Formula, Symmetry, Functional, Remark, E_f [eV per atom]
Ru3Pd3Ge2Si, P-6, HSE06, doubtful: it includes the strain energy of another functional's geometry, -0.33
InGaTe, P3m1, PET-OMAD-S (machine-learned potential), -, -0.16